First-principles data

When La on Si's site near the interface of SiO2 on the polar faces of 4H-SiC (0.9 Å into the 4H-SiC from interface 2, the C face, (000-1), of 4H-SiC against SiO2, at a site bonded to 4 C) is calculated with hybrid DFT (HSE06) (remark: one site in one model; this method missed its lab check), the C1̄3 A_iso for the atom with the most unpaired spin in the 0 charge state is 71.2 MHz.